First-principles data

compound	symmetry	system	method	eQV_zz/h (⁶⁷Zn) [MHz]	Voronoi spin population of the atom [electrons]
indium gallium zinc oxide	P2/m, #10	Mn_Ga, Ga and Zn ordered in rows, charge +1, spin 3/2, about Cs symmetry, nucleus: Zn with 4 O at 1.96 to 2.04 Å, 3.36 Å from the atom with the most spin, mean of 2 alike	r2SCAN on HSE06 geometries	12.8	0.002
wurtzite zinc monoxide	P6₃mc, #186	Cr_Zn, charge +2, spin 1, about C3v symmetry, nucleus: Zn with 4 O at 1.94 to 2.11 Å, 3.27 Å from the atom with the most spin, mean of 9 alike	DD-PBE0 on HSE06 geometries	23.9	0.003